Simulation summary

[optB88-vdW//rev-vdW-DF2] step *Rh(acac)3 → *Rh(CH₃C(O)CHC(CH₂)O)(acac)2 + *H on the (111) facet of rhodium, acac: acetylacetonate (remark: this method puts whole depositions too far uphill): energy of reaction with all species adsorbed separately = -1.04 eV